First-principles data

[ωB97X-D3(BJ)] intermediate formed when WOCl4 undergoes gas-phase ligand exchange with Ga(CH3)3 to yield WO(CH3)Cl3 and Ga(CH3)2Cl, 2S+1 = 1, both reactant-side and product-side bonds present: distance between the Ga and Cl atoms that become bonded in the reaction = 2.42 angstrom, Mayer bond order (MBO) of the Ga–Cl bond created during the reaction = 0.35